First-principles data

scalar-relativistic MP2 gives an isolated Na⁰–Zr⁰ atom pair (lowest potential curve found, separated-atom asymptote set to zero) (remark: not checked against measurements; less sure, as one determinant describes the pair poorly) an E_int at R = 1.8 Å of 4.547 eV, an E_int at R = 2 Å of 2.483 eV, an E_int at R = 2.2 Å of 1.370 eV, an E_int at R = 2.4 Å of 0.713 eV, an E_int at R = 2.6 Å of 0.259 eV and an E_int at R = 2.8 Å of 0.127 eV.

scalar-relativistic ωB97M-V gives an isolated S⁰–Os⁰ atom pair (lowest potential curve found, separated-atom asymptote set to zero) (remark: not checked against measurements) an E_int at R = 0.7 Å of 546.6 eV, an E_int at R = 0.8 Å of 331.9 eV and an E_int at R = 0.9 Å of 202.7 eV.